According to transition-state theory on RPBE//r2SCAN+rVV10, the etch step (*O)3Si(CH3) + HF(g) + H2O(g) → (*O)3SiF + CH4(g) + H2O(g) (HF replacing CH3, with H2O as the proton's relay) on low-cristobalite SiO₂(101) carrying 4.9 single silanol (≡Si–OH) sites per nm² (in-plane cell area of 1.63 nm²) (remark: r2SCAN+rVV10 missed its lab check on barriers; a higher saddle may lie on the way; a lower path may exist; other bonds change too) has a log10 of the rate constant in s⁻¹ for reaction from the adsorbed state at 25 °C of -29.0, a log10 of the rate constant in s⁻¹ for reaction from the adsorbed state at 250 °C of -11.6 and a log10 of the rate constant in s⁻¹ for reaction from the adsorbed state at 600 °C of -2.3.

At the transition-state theory on rev-vdW-DF2//r2SCAN+rVV10 level, the reaction PCl3(g) → PCl2* + Cl* (dissociative adsorption) at neighbouring atoms of two dimers in one row (bare Si and bare Si) on otherwise hydrogen-terminated Si(001) 2x1 surface (surface supercell of 2.36 nm²) (remark: r2SCAN+rVV10 missed its lab check on barriers) shows a log10 of the rate constant in s⁻¹ from the adsorbed state at 400 °C of 11.9, a log10 of the rate constant in s⁻¹ from the adsorbed state at 600 °C of 12.0, a log10 of the rate constant in s⁻¹ from the adsorbed state at 800 °C of 12.1 and a log10 of the rate constant in s⁻¹ from the adsorbed state at 1000 °C of 12.2.

At the transition-state theory on HSE06-D3(BJ)//r2SCAN+rVV10 level, the reaction O-H* + Zr(OtBu)4 → O-Zr(OtBu)3* + tBuOH (first ligand exchange) on hydroxylated monoclinic ZrO₂ (-111) with a bridging OH density of 4.5 nm⁻² (simulation cell of area 1.33 nm²) (remark: r2SCAN+rVV10 missed its lab check on barriers; the products lie above the transition state) shows a log10 of the rate constant (s⁻¹) for reaction from the adsorbed state at 100 °C of 2.6, a log10 of the rate constant (s⁻¹) for reaction from the adsorbed state at 200 °C of 4.7, a log10 of the rate constant (s⁻¹) for reaction from the adsorbed state at 300 °C of 6.0 and a log10 of the rate constant (s⁻¹) for reaction from the adsorbed state at 400 °C of 7.0.

According to transition-state theory on r2SCAN+rVV10, the reaction O-H* + O-ZnEt* → (O)2Zn* + C2H6 (later ligand exchange; following O-H* + ZnEt2 → O-ZnEt* + C2H6; the grafted Zn is bonded to one O and one OH of the surface) on hydroxylated bixbyite In2O3(111), with 3.4 bridging OH per nm² (1.78 nm² cell) (remark: this method missed its lab check on barriers; may be largely strain) has a decadic logarithm of the kinetic constant for passing over the barrier, k in s⁻¹, at 100 °C of -7.1, a decadic logarithm of the kinetic constant for passing over the barrier, k in s⁻¹, at 200 °C of -3.0, a decadic logarithm of the kinetic constant for passing over the barrier, k in s⁻¹, at 300 °C of -0.3 and a decadic logarithm of the kinetic constant for passing over the barrier, k in s⁻¹, at 400 °C of 1.6.

At the transition-state theory on RPBE//r2SCAN+rVV10 level, the reaction SbH2* → SbH* + H* (decomposition of an adsorbed fragment; the group's H moves to a surface Ge atom that is bonded to its site, and its Sb atom bonds to a surface Ge atom that is bonded to its site) at neighbouring atoms of two dimers in one row (Ge-SbH2 and Ge-H) on otherwise adsorbate-free Ge(001)-(2×1) (surface supercell of 2.56 nm²) (remark: r2SCAN+rVV10 missed its lab check on barriers; a state with two lone dangling bonds may have a lower, spin-polarized form; this method's largest rise lies between other states) shows a decadic logarithm of the kinetic constant for passing over the barrier, k in s⁻¹, at 300 °C of 10.8, a decadic logarithm of the kinetic constant for passing over the barrier, k in s⁻¹, at 400 °C of 11.0 and a decadic logarithm of the kinetic constant for passing over the barrier, k in s⁻¹, at 500 °C of 11.1.

At the transition-state theory on r2SCAN+rVV10 level, the reaction O-H* + O-AlMe(OiPr)* → (O)2Al(OiPr)* + CH4 (later ligand exchange; following O-H* + AlMe2(OiPr) → O-AlMe(OiPr)* + CH4; the grafted Al is bonded to two O and one OH of the surface) on hydroxylated monoclinic HfO₂ (001) with a bridging OH density of 7.6 nm⁻² (simulation cell of area 1.06 nm²) (remark: this method missed its lab check on barriers) shows a barrier-crossing rate constant at 100 °C expressed as log10(k/s⁻¹) of 1.6, a barrier-crossing rate constant at 200 °C expressed as log10(k/s⁻¹) of 4.1, a barrier-crossing rate constant at 300 °C expressed as log10(k/s⁻¹) of 5.6 and a barrier-crossing rate constant at 400 °C expressed as log10(k/s⁻¹) of 6.8.

At the transition-state theory on HSE06-D3(BJ)//r2SCAN+rVV10 level, the reaction N-H* + N-Sn(NMe2)3* → (N)2Sn(NMe2)2* + HNMe2 (later ligand exchange; following N-H* + Sn(NMe2)4 → N-Sn(NMe2)3* + HNMe2; the grafted Sn is bonded to one NH of the surface) on (0001) face of β-Si₃N₄ bearing 6.0 NH₂ and 6.0 NH per 100 Å² (simulation cell of area 1.50 nm²) (remark: r2SCAN+rVV10 missed its lab check on barriers; may be largely strain) shows a barrier-crossing rate constant at 100 °C expressed as log10(k/s⁻¹) of -3.6, a barrier-crossing rate constant at 200 °C expressed as log10(k/s⁻¹) of -0.2, a barrier-crossing rate constant at 300 °C expressed as log10(k/s⁻¹) of 2.1 and a barrier-crossing rate constant at 400 °C expressed as log10(k/s⁻¹) of 3.6.

According to transition-state theory on HSE06-D3(BJ)//r2SCAN+rVV10, the reaction O-ZnMe* + H2O → O-Zn(OH)* + CH4 (co-reactant's ligand exchange; following O-H* + ZnMe2 → O-ZnMe* + CH4; the grafted Zn is bonded to one O and one OH of the surface) on hydroxylated rutile SnO₂(110) with 4.7 terminal OH and 4.7 μ-OH per nm² (surface supercell of 1.29 nm²) (remark: r2SCAN+rVV10 missed its lab check on barriers; sensitive to the slab's thickness) has a log10 of the rate constant in s⁻¹ from the adsorbed state at 300 °C of 3.1 and a log10 of the rate constant in s⁻¹ from the adsorbed state at 400 °C of 4.5.